DFT results

1. ScTiFeCo in F-43m, no. 216: DFT-r2SCAN maximum on-site magnetic moment 1.13 μB, saturation magnetisation μ_0M_s 0.00 T, modulus of the electron spin polarization P(E_F) 0.00 %